Calculated properties

Within optPBE-vdW, a neutral O-site vacancy (next to 1 Nb and 1 Sc) in Nb2ScBa3O9 [P-3m1, no. 164] (30-atom cell, from the pure elements) (remark: doubtful: it includes the strain energy of another functional's geometry) is found to have a formation energy of 6.73 eV. A neutral Y self-interstitial in Y4AsSe3 [Pm-3m, no. 221] (32-atom cell, from the pure elements) was studied in PET-OMat-S (machine-learned potential), where its formation energy equals 5.61 eV. A neutral Zr-site vacancy in ZnCu2Zr2 [P4/mbm, no. 127] (30-atom cell, from the pure elements) was studied in DFT-PBEsol, where its formation energy equals 2.74 eV. A neutral Mn-site vacancy (site 2 of 4) in IrMn8Nb3 [P3m1, no. 156] (36-atom cell, from the pure elements) was studied in DFT (r2SCAN) (remark: doubtful), where its formation energy equals -1.62 eV. A neutral Zn vacancy (site 5 of 6) in ScNi2Zn10 [P-1] (26-atom cell, from the pure elements) was studied in hybrid DFT (HSE06) (remark: doubtful: it includes the strain energy of another functional's geometry), where its formation energy equals 1.15 eV. A neutral Ge-on-Te antisite defect in Sc10Ge3Te3 [P-62m, no. 189] (32-atom cell, from the pure elements) was studied in DFT (r2SCAN), where its formation energy equals -0.03 eV. Within PET-OMat-S (machine-learned potential), a neutral Sn-site vacancy (site 3 of 3) in Sn4GaMg3Sr2 [P-4m2, no. 115] (30-atom cell, from the pure elements) is found to have a formation energy of 1.21 eV. A neutral As vacancy (site 1 of 6) in In2BAs3 [P3m1] (48-atom cell, from the pure elements) was studied in MS1 (remark: doubtful: it includes the strain energy of another functional's geometry), where its formation energy equals 1.82 eV. A neutral Co-on-Au antisite defect in AuCo4Zr [F-43m, no. 216] (24-atom cell, from the pure elements) was studied in WC (remark: doubtful: it includes the strain energy of another functional's geometry), where its formation energy equals 0.86 eV. A neutral Ge-site vacancy (site 9 of 11) in SnGe11 [Pm, no. 6] (24-atom cell, Sn-rich) was studied in SevenNet-l3i5 (machine-learned potential), where its formation energy equals 1.21 eV. Within SevenNet-0 (machine-learned potential), the neutral H interstitial in Rh4InLiO8 [F-43m, no. 216] (28-atom cell, from the pure elements) is found to have a formation energy of -0.08 eV. Within OFR2, a neutral N interstitial in CaAuCu4 [F-43m] (24-atom cell, from the pure elements) (remark: doubtful: it includes the strain energy of another functional's geometry) is found to have a formation energy of 0.90 eV.